compound & method & remark & result \\
\hline
CH2CCHCCH2 adsorbed on Al-terminated θ-CuAl2(001) & rev-vdW-DF2 & this method missed its lab check & formation energy (reference species: CH4(g), H2(g)) 5.14 eV \\
reaction Ni(CH2CHCH2)2(g) → Ni(s) + CH3CHCH2(g) + CH2CCH2(g) & ωB97M(2) with measured sublimation enthalpies & the same calculation in ωB97M-V missed its lab check & reaction enthalpy at 298 K 1.32 eV \\